First-principles data

At the HSE06 level, a vacant arsenic site near the boundary between the Al2O3 overlayer and indium-terminated InAs(001) (2.0 Å beneath interface 1 in InAs, upper cation-terminated (001) InAs–Al2O3 interface) (remark: one site in one model; shallow levels aren't counted; a nearby site is lower; a lower state of another sort isn't counted; includes a wider rearrangement of the stack; the defect moves or rebonds away from this site) shows a stable charge with the Fermi level at the VBM of InAs of 3 e and a stable charge with the Fermi level at the CBM of InAs of 1 e.